Q: What does optB86b-vdW on r2SCAN geometries give for dissolved Pt in RhSi (Pnma) (rich limits set by the pure elements or spontaneous vacancies, ignoring other compounds) (remark: not checked against measurements)?
A: The equilibrium activation energy of diffusion as an interstitial, from its most stable site (Rh-rich) is 3.33 eV and the equilibrium activation energy of diffusion as an interstitial, from its most stable site (Si-rich) is 4.90 eV.

Q: What does PBEsol on r2SCAN geometries give for Pd impurity in zirconium nitride (No. 225) (element-rich limits at μ_i = μ_i(pure element) or where a vacancy formation energy reaches zero, other compounds neglected) (remark: not checked against measurements)?
A: The equilibrium activation energy of diffusion as an interstitial, from its most stable site (Zr-rich) is 6.37 eV and the equilibrium activation energy of diffusion as an interstitial, from its most stable site (N-rich) is 7.68 eV.

Task: estimate the optB86b-vdW on r2SCAN geometries result for V impurity in trinickel silicide (No. 221) (element-rich limits at μ_i = μ_i(pure element) or where a vacancy formation energy reaches zero, other compounds neglected) (remark: not checked against measurements).
Answer: equilibrium activation energy of diffusion as an interstitial, from its most stable site (Ni-rich) 5.34 eV and equilibrium activation energy of diffusion as an interstitial, from its most stable site (Si-rich) 4.41 eV

Q: What does PBEsol on r2SCAN geometries give for dissolved Cu in TaN (P-62m) (rich limits set by the pure elements or spontaneous vacancies, ignoring other compounds) (remark: not checked against measurements; may not be converged with the cell's size; this route is in doubt)?
A: The equilibrium activation energy of diffusion as an interstitial, from its most stable site (Ta-rich) is 5.60 eV and the equilibrium activation energy of diffusion as an interstitial, from its most stable site (N-rich) is 8.29 eV.

Task: estimate the PBEsol on r2SCAN geometries result for Si impurity in hafnium (No. 194) (remark: the same calculation in r2SCAN missed its lab check).
Answer: equilibrium activation energy of diffusion as an interstitial, from its most stable site 2.52 eV

Q: What does r2SCAN give for dissolved Ga in TiSi (Pnma) (rich limits set by the pure elements or spontaneous vacancies, ignoring other compounds) (remark: not checked against measurements)?
A: The equilibrium activation energy of diffusion as an interstitial, from its most stable site (Ti-rich) is 7.23 eV and the equilibrium activation energy of diffusion as an interstitial, from its most stable site (Si-rich) is 5.62 eV.

Q: What does PBEsol on r2SCAN geometries give for Os impurity in zirconium carbide (No. 225) (element-rich limits at μ_i = μ_i(pure element) or where a vacancy formation energy reaches zero, other compounds neglected) (remark: not checked against measurements)?
A: The equilibrium activation energy of diffusion as an interstitial, from its most stable site (Zr-rich) is 5.99 eV and the equilibrium activation energy of diffusion as an interstitial, from its most stable site (C-rich) is 6.96 eV.

Q: What does r2SCAN give for Sb impurity in tantalum hemicarbide (No. 164) (element-rich limits at μ_i = μ_i(pure element) or where a vacancy formation energy reaches zero, other compounds neglected) (remark: not checked against measurements)?
A: The equilibrium activation energy of diffusion as an interstitial, from its most stable site (Ta-rich) is 7.84 eV and the equilibrium activation energy of diffusion as an interstitial, from its most stable site (C-rich) is 8.94 eV.

Q: What does optB86b-vdW on r2SCAN geometries give for Cd impurity in molybdenum phosphide (No. 187) (element-rich limits at μ_i = μ_i(pure element) or where a vacancy formation energy reaches zero, other compounds neglected) (remark: not checked against measurements)?
A: The equilibrium activation energy of diffusion as an interstitial, from its most stable site (Mo-rich) is 6.53 eV and the equilibrium activation energy of diffusion as an interstitial, from its most stable site (P-rich) is 6.69 eV.

Q: What does optB86b-vdW on r2SCAN geometries give for Zn impurity in niobium nitride Nb4N3 (No. 139) (element-rich limits at μ_i = μ_i(pure element) or where a vacancy formation energy reaches zero, other compounds neglected) (remark: not checked against measurements; this route is in doubt)?
A: The equilibrium activation energy of diffusion as an interstitial, from its most stable site (Nb-rich) is 4.86 eV and the equilibrium activation energy of diffusion as an interstitial, from its most stable site (N-rich) is 6.87 eV.

Q: What does PBEsol on r2SCAN geometries give for Be impurity in titanium disilicide (No. 70) (element-rich limits at μ_i = μ_i(pure element) or where a vacancy formation energy reaches zero, other compounds neglected) (remark: not checked against measurements)?
A: The equilibrium activation energy of diffusion as an interstitial, from its most stable site (Ti-rich) is 2.11 eV and the equilibrium activation energy of diffusion as an interstitial, from its most stable site (Si-rich) is 1.46 eV.

Task: estimate the RPBE on r2SCAN geometries result for Co impurity in molybdenum disilicide (No. 139) (element-rich limits at μ_i = μ_i(pure element) or where a vacancy formation energy reaches zero, other compounds neglected) (remark: not checked against measurements; may not be converged with the cell's size; this route is in doubt).
Answer: equilibrium activation energy of diffusion as an interstitial, from its most stable site (Mo-rich) 4.06 eV and equilibrium activation energy of diffusion as an interstitial, from its most stable site (Si-rich) 4.94 eV

Q: What does optB86b-vdW on r2SCAN geometries give for dissolved Mg in WN (Pm-3m) (rich limits set by the pure elements or spontaneous vacancies, ignoring other compounds) (remark: not checked against measurements; this route is in doubt)?
A: The equilibrium activation energy of diffusion as an interstitial, from its most stable site (W-rich) is 7.50 eV and the equilibrium activation energy of diffusion as an interstitial, from its most stable site (N-rich) is 7.50 eV.

Task: estimate the optB86b-vdW on r2SCAN geometries result for dissolved Sb in NbC (Fm-3m) (rich limits set by the pure elements or spontaneous vacancies, ignoring other compounds) (remark: not checked against measurements; this route is in doubt).
Answer: equilibrium activation energy of diffusion as an interstitial, from its most stable site (Nb-rich) 10.76 eV and equilibrium activation energy of diffusion as an interstitial, from its most stable site (C-rich) 10.89 eV